When the second reaction intermediate of Ge-O bond breaking in the wet etching of GeO2 by aqueous OH⁻ (cluster model Ge(OH)F2-OGe(OH)3) (3 further explicit waters, etchant at 1 mol/L, associative path; at this point: adduct) is calculated with B3LYP-D4/C-PCM, the r(Ge–O_leaving) is 1.762 Å.

When the (11-22)[1-100] symmetric tilt grain boundary in hcp Zr is calculated with r²SCAN + Landauer transport (remark: this method missed its lab check; a lower structure may exist), the areal resistance is 3.42 fΩ m², the mean electron reflection probability is 63.8 % and the Landauer conductance per unit area is 0.1866 ×10¹⁵ S/m².

When the cyclo[CCH2CH2CHCHCH2CHCH] surface species on rhodium (211) is calculated with optB88-vdW//rev-vdW-DF2 (remark: the same calculation in rev-vdW-DF2 missed its lab check), the formation energy with CH4(g) and H2(g) as reference states is 5.99 eV.

When TaNI4_ad + H_ad → TaNI3_ad + HI_ad on TaN(10-11) (ε phase, N-terminated) is calculated with harmonic transition-state theory on rev-vdW-DF2 (remark: this method missed its lab check on barriers; only an estimate, as no saddle converged), the base-10 logarithm of the per-site forward rate constant in s⁻¹ at 200 °C and unit coverages is -12.6, the base-10 logarithm of the per-site forward rate constant in s⁻¹ at 300 °C and unit coverages is -8.0, the base-10 logarithm of the per-site forward rate constant in s⁻¹ at 400 °C and unit coverages is -4.8 and the log10(k_rev/s⁻¹) at 300 °C, per site at unit coverages is 1.8.